| formula | space group | system | method | remark | result |
|---|---|---|---|---|---|
| CH2CO adsorbed on the Mo(321) surface | - | - | RPBE//rev-vdW-DF2 | the same calculation in rev-vdW-DF2 missed its lab check on binding energies | adsorption free energy in the harmonic approximation at 200 °C and 10 Pa -0.60 eV; adsorption free energy in the harmonic approximation at 300 °C and 10 Pa -0.32 eV; adsorption free energy in the harmonic approximation at 400 °C and 10 Pa -0.04 eV |
| second intermediate in the aqueous cleavage of the Mo-O bond of MoO2(OH)-OMoO2OH (a cluster model of MoO3) by H2O2 (keeping its O-O bond) | - | 3 further explicit waters, etchant at 1 mol/L, a path on which the metal first binds the new group; at this point: with the bond whole and a new group other than water on the metal | B3LYP-D4/C-PCM | - | Mo–O_LG distance (LG: leaving group) 1.900 Å |
| alpha-aluminium oxide | R-3c | C on the O site (C_O), charge -1, spin 1/2, about C2 symmetry, nucleus: O with 4 Al at 1.80 to 2.09 Å, 2.64 Å from the atom with the most spin, mean of 2 alike | hybrid DFT (HSE06) | - | isotropic hyperfine interaction with the oxygen-17 nucleus -1.57 MHz; b(¹⁷O) in A∥ = a + 2b -1.25 MHz; site spin magnetisation (Voronoi-cell integration) 0.005 electrons; spin-up minus spin-down p occupation in the atom's PAW sphere 0.003 electrons |
| GaMe3 adsorbed on Si0.5Ge0.5(100)-(2×1), with one H on each dimer atom | - | coverage 0.82 per nm², reacted: split into GaC2H6 (on Ge) and CH3 (on Si), 1 Ga-C bond opened | ωB97M-V//r2SCAN+rVV10 | not checked against measurements; one random arrangement of the alloy; other products may be lower | adsorption energy of the reacted state relative to the gas-phase molecule (negative if exothermic) -0.89 eV |
| pseudomorphic Ta/Fe(100) | - | - | r2SCAN+rVV10 | - | equibiaxial mismatch strain ε_xx = ε_yy relative to the film's own bcc (100) (tensile > 0) -13.3 %; biaxial strain ε vs. fcc (100) at equal volume per atom (tensile > 0) -2.7 % |
| interstitial carbon at the (211) twin boundary in C11b WSi2 | - | one solute atom per 0.85 nm² | DFT (r2SCAN) | not checked against measurements | segregation energy for the energetically preferred site, interstitial solute in bulk WSi2 as reference (negative = stable segregation) -2.89 eV |
| RuAl(110) (clean surface) | - | intact adsorbed TaF5, coverage 1.00 per nm² | r2SCAN on r2SCAN+rVV10 geometries | - | work function (WF) of the surface with the adsorbed species 5.66 eV |
| hawleyite (cadmium(II) sulfide) | - | N on the S site (N_S) | DFT (r2SCAN) | the spin is unsure; this charge state isn't settled | on-site magnetic moment of N in the +3 charge state, integrated over the PAW sphere 0.71 μ_B; on-site magnetic moment of N in the +2 charge state, integrated over the PAW sphere 0.50 μ_B; on-site magnetic moment of N in the 0 charge state, integrated over the PAW sphere 0.43 μ_B |
| amorphous In-Ga-Zn oxide (In:Ga:Zn = 2:2:1) | - | O atom (bonded to 3 In and 1 Zn; 3.79 Å from the defect) at interstitial H (charge +1; as a hydroxyl; nearest metals In at 2.4 Å, In at 2.6 Å, Ga at 2.7 Å, In at 3.1 Å and In at 3.3 Å) | DFT (r2SCAN) | not checked against measurements; a learned potential made the glass; includes a lasting rearrangement of the glass; without the cell's charged background, about 0.2 eV higher per unit of positive charge; with the core hole its sign may differ | O 1s BE shift (initial state only) vs. mean O BE of the defect-free film 0.20 eV; O 1s binding energy shift in the initial-state approximation, relative to the same atom without the defect 0.03 eV |
| interstitial H in amorphous In-Zn oxide (In:Zn = 1:3) | - | 153-atom sample no. 2 | HSE06 (relaxed in HSE06) | a learned potential made the glass; not checked against measurements; the RPA puts such levels lower in energy | charge transition level ε(+1/-1) below the CBM using the lowest-energy site of each charge state (-1 state restricted to the hydride) -1.21 eV; E_C − ε(+1/-1) with each charge state at its lowest-energy site -0.94 eV |
| monolayer penta-PdS2 (free-standing) containing Rh_Pd | - | - | hybrid DFT (HSE06) | such sites, shapes and spins missed their lab check | total magnetic moment (spin only) in charge state +1 0.0 μ_B; minimum Rh–S distance for defect charge +1 2.17 Å; Bader charge of the Rh atom in charge state +1 0.45 e; total magnetic moment (spin only) in charge state 0 1 μ_B; minimum Rh–S distance for defect charge 0 2.30 Å; Bader charge of the Rh atom in charge state 0 0.54 e |
| polar orthorhombic (Pca21) Hf0.5Zr0.5O2 with Sm on 6.25% of the cation sites and compensating vacancies on 1.56% of the O sites | - | stress-free, one quasi-random Hf15Zr15Sm2O63 cell, uniform polarization reversal with the polar and spacer layers swapping roles | r2SCAN+rVV10 | - | mean anion travel with respect to the cation sublattice 0.529 Å; anion effective charge Z_eff averaged over its displacement -1.96 e |
| m-zirconium oxide | - | F–H complex (F_O–H_i), charge +1, spin 1/2, on the O site with 3 Zr at a mean 2.09 Å, about C1 symmetry, nucleus: Zr with 7 O at 2.07 to 2.31 Å, 3.31 Å from the atom with the most spin | r2SCAN on HSE06 geometries | not checked against measurements; this charge is never the stable one | quadrupole interaction constant eQV_zz/h for zirconium-91 -21.4 MHz |
| amorphous SiO2 with 4.1 OH per nm² | - | (cyclopentadienyl)tris(dimethylamido)hafnium adsorbed on a full inhibitor layer of butanoic acid (bound by nPrCOOH + OH* → C4H7O2* + H2O; 3.4 per nm²), 1.45 nm² cell | transition-state theory on ωB97M-V//r2SCAN+rVV10 | not checked against measurements; one patch of a glass that a learned potential made; the slab has a lower form; with estimated vibrations | Arrhenius activation energy E_a,des for desorption of the intact molecule, T = 250 °C 0.86 eV; base-10 logarithm of the rate constant for desorption of the intact molecule in s⁻¹ at 150 °C 8.9; base-10 logarithm of the rate constant for desorption of the intact molecule in s⁻¹ at 250 °C 10.8; base-10 logarithm of the rate constant for desorption of the intact molecule in s⁻¹ at 350 °C 12.2 |
| ruthenium at a coherent Σ3 (111)[1-10] twin boundary in face-centered cubic copper | - | 1.51 solute atoms per nm² | DFT (PBEsol) | the same calculation in r2SCAN missed its lab check; the solute's site lies off the boundary plane | segregation energy at the most stable site, relative to the most stable site in bulk Cu (negative = bound) 0.05 eV |
| amorphous Si3N4 with 4.3 NH2 and 4.3 NH per nm² | - | (cyclopentadienyl)tris(dimethylamido)hafnium adsorbed on a full inhibitor layer of trichloro(propyl)silane (bound by Si(nPr)Cl3 + H* → SiC3H7Cl2* + HCl; 2.6 per nm²), less one molecule per cell,, 1.16 nm² cell, gas at 10 Pa | transition-state theory on HSE06-D3(BJ)//r2SCAN+rVV10 | not checked against measurements; one patch of a glass that a learned potential made; the slab has a lower form; with estimated vibrations | log10 θ_eq of the intact molecule at 250 °C, neglecting reactions -8.5 |
| gaseous TaO2Br⁺ | - | doublet, cation of: bromodioxotantalum | ωB97X-D3(BJ) | - | stockholder (Hirshfeld) charge on Ta 1.19 e; lowest O Hirshfeld atomic charge -0.21 e; most positive stockholder (Hirshfeld) charge of any O atom -0.07 e; stockholder (Hirshfeld) charge on Br 0.10 e; Hirshfeld spin density on Ta -0.08; lowest spin population on an individual oxygen atom from Hirshfeld analysis 0.23 |
| [Cu(H2O)4]⁺(aq) + C6H15NO3(aq) ⇌ [Cu(C6H15NO3)(H2O)]⁺(aq) + 3 H2O | - | ligand, in any protonation state: triethanolamine | ωB97M-V/SMD//B3LYP-D4 with 12 explicit outer waters | this method missed its lab check; the method's mean absolute error on like measurements is 1.8 log units | log K for binding at 25 °C 6.7; standard Gibbs free energy of reaction at 25 °C -38.0 kJ/mol |
| reaction H2* + F* → HF* + H* on Al-terminated γ-TiAl(110) | - | - | r2SCAN+rVV10//rev-vdW-DF2 | not checked against measurements; the slab's lower magnetic state isn't used | ΔE_rxn (species adsorbed separately) 0.63 eV |
| gas-phase reaction SiH3(OiPr) → SiH3(OH) + propene | - | - | transition-state theory on ωB97M(2)//PBE0-D3(BJ) | not checked against measurements | log10 of the first-order rate coefficient at the high-pressure limit, in s⁻¹, at 200 °C -14.5; log10 of the first-order rate coefficient at the high-pressure limit, in s⁻¹, at 300 °C -9.6; log10 of the first-order rate coefficient at the high-pressure limit, in s⁻¹, at 400 °C -6.1 |
| ZrB2 | P6/mmm | Ru on B's site | optB86b-vdW on r2SCAN geometries | not checked against measurements; may not be converged with the cell's size | heat of solution of ruthenium (references: bulk Ru and bulk B) 5.76 eV |
| cubic yttrium(III) oxide | Ia-3 | Cu on the Y site (Cu_Y), in its lowest form at each charge | DFT (r2SCAN) | not checked against measurements | lowest principal value of the elastic dipole tensor for q = -2, E_F = E_VBM (positive = expansive) 1.4 eV; elastic dipole tensor, middle principal component, q = -2, E_F at VBM, positive if the defect expands the lattice 4.3 eV; maximum principal elastic dipole, charge -2, E_F − E_VBM = 0 (positive for expansion) 7.9 eV |
| clean W(110) surface | - | reaction Mo(MeCp)(CO)2(NO) → O* + C8H7MoNO2* (Mo(MeCp)(CO)2(NO) = dicarbonyl(methylcyclopentadienyl)(nitrosyl)molybdenum) at a full inhibitor layer of (dimethylamino)trimethylsilane (bound by SiMe3(NMe2) → SiC5H14N* + ½ H2; 2.0 per nm²), 1.48 nm² cell | rev-vdW-DF2//r2SCAN+rVV10 | not checked against measurements; the inhibitors move aside, over an unknown barrier; the top may be a constrained point on the way into the layer | transition-state level, with the zero of energy at the separated reactants 0.15 eV |
| bixbyite indium sesquioxide | - | F–N complex (F_O–N_O), charge 0, atom: F with 4 In at 2.24 to 2.53 Å, 4 O at 2.68 to 2.87 Å and 1 N at 2.88 Å, part of the defect | r2SCAN ΔSCF | such values missed their lab check, which had only other elements | F 1s XPS chemical shift vs. F on the O site (q = +1) -0.62 eV; initial-state term of ΔE_B(F 1s) (reference: F on the O site, defect charge +1) -0.60 eV; final-state screening term in ΔE_B(F 1s) relative to F_O(q = +1) -0.02 eV |